Simulation summary

[optPBE-vdW] BiAg4K2As (#25): electronic density of states near the Fermi level (within about 0.2 eV) = 0.080 states/eV per atom